First-principles data

At the RPBE//r2SCAN+rVV10 level, the reaction O-H* + WCl6 → O-WCl5* + HCl (first ligand exchange) on hydroxylated α-Al2O3(0001), with 15.3 bridging OH per nm² (1.37 nm² cell) (remark: not checked against measurements; other bonds change too) shows a reaction energy from separated reactants to separated products of -0.05 eV, a reaction energy ΔE_r before product desorption, referenced to the separated reactants of 0.17 eV and an E_des of the gas-phase product of -0.23 eV.
At the r2SCAN+rVV10//rev-vdW-DF2 level, the reaction Cu(acac)2* + H* → Cu(acac)* + Hacac* on Al/Cu-terminated η2-CuAl(001) (axes b < c < a) (Hacac: acetylacetone (enol), acac: acetylacetonate) (remark: this method puts whole depositions too far uphill) shows a reaction energy relative to isolated adsorbed species, without coadsorbate interactions of -0.79 eV.
At the RPBE//rev-vdW-DF2 level, the surface reaction SiH2I2* → SiH2I* + I* on the silicon-terminated (111) face of C54-phase TiSi2 at an initial CH3CH(CH3)O coverage of 4.4 per nm² (slab area 1.36 × 10⁻¹⁴ cm² per cell) (remark: not checked against measurements; the surface itself rearranges; the layer rearranges into a lower form than its reference; an adsorbed state may be short-lived; the layer rearranges into a higher form than its reference, and a lower one may exist; the layer has a lower arrangement that the search missed; the search may have missed a lower arrangement of the layer) shows a reaction energy relative to isolated adsorbed species, without coadsorbate interactions of 2.07 eV.
At the RPBE//rev-vdW-DF2 level, Rh(CH2CHCH2)(ads) → Rh(CH2CHCH)(ads) + H(ads) on the Rh(100) surface (remark: this method puts whole depositions too far uphill) shows a reaction energy relative to isolated adsorbed species, without coadsorbate interactions of -0.07 eV.